Q: What does PBEsol+U give for La3AlO6 (Amm2) (remark: doubtful)?
A: The electron effective mass m* is 0.73 mₑ.

Q: What does DFT (PBE) give for HfTiO4 (C2/m)?
A: The frequency of the lowest Γ-point optical mode (negative values denote imaginary frequencies) is -158.2 1/cm.

Q: What does PET-MAD-S 1.6 (machine-learned potential) give for Tl3InGa2C3 (P-62m)?
A: The ΔHf is 0.7 eV/atom.

Task: estimate the r2SCAN meta-GGA result for BaSr2Ti3O9 (P-3m1) (+0.75% biaxial strain in the (0001) plane).
Answer: strain energy per atom 1.491 meV atom⁻¹ and mean in-plane stress σ∥ (positive = tensile) 2.904 GPa

Q: What does PBE+D3 give for ordered In0.25Ga0.75As (Amm2, orthorhombic)?
A: The computed electronic band gap is 0.0 eV.
As measured, In0.25Ga0.75As (alloy, F-43m) has a band gap of 1.18 eV (film, strained on GaAs, optical measurement).

Q: What does PBE+D3(BJ) give for Zr2Se3S (Cm) (+0.5% biaxial strain in the (100) plane)?
A: The cell volume per atom is 24 Å³ per atom.

Q: What does PBE+U give for BaDyFe4O7 (P21, monoclinic)?
A: The cell volume per atom is 14 Å³ per atom.

Task: estimate the MACE-MPA-0 (machine-learned potential) result for RuNiSi4 (R-3m, rhombohedral).
Answer: K0 154 GPa

Task: estimate the DFT (PBEsol) result for ZrSiC2 (P3m1, trigonal).
Answer: lattice parameter a 3.298 Å, c lattice constant 39.07 Å, density 4.526 g/cm^3, average nearest-neighbor distance 1.983 Å, d_min(Si–first shell) 1.848 Å and maximum distance from Si to its first-shell neighbors 1.993 Å

Task: estimate the GFN1-xTB (tight binding) result for Ge3C (P3m1, trigonal) (at 8 GPa).
Answer: average DOS within approximately ±0.2 eV of the Fermi level 0.079 states/eV per atom

Q: What does DFT (PBEsol) give for Si-III (remark: without LO-TO splitting)?
A: The maximum zone-center phonon frequency (no LO-TO splitting) is 467 1/cm.
Measurements on Si (diamond, Fd-3m) find a highest zone-centre phonon of 520.2 cm⁻¹ (single crystal, 298 K, Raman scattering).

Task: estimate the rigid-ion Morse (force field) result for Ba2SrTi3O9 (Pmm2, orthorhombic) (remark: doubtful; without LO-TO splitting).
Answer: maximum zone-center phonon frequency (no LO-TO splitting) 698 1/cm

Task: estimate the DFT (PBEsol) result for NbWAl6 (P4/mmm, tetragonal) (at 16 GPa).
Answer: cell volume per atom 14 Å³ per atom

Q: What does DFT (PBEsol) give for GeO2 (P42/mnm, tetragonal) (on the lattice of TiO2)?
A: The computed smallest direct gap is 0.594 eV.
When unstrained GeO2 (rutile, P42/mnm) is measured, the band gap is 4.68 eV.

Task: estimate the Tersoff (force field) result for Ge5Si7 (Cm) (+1% biaxial strain in the (001) plane).
Answer: cell volume per atom 21 Å³ per atom

Q: What does MACE-MPA-0 (machine-learned potential) give for YGa2 (P6/mmm, hexagonal) (+3% uniaxial strain along [0001])?
A: The frequency of the lowest Γ-point optical mode (negative values denote imaginary frequencies) is 27.68 1/cm.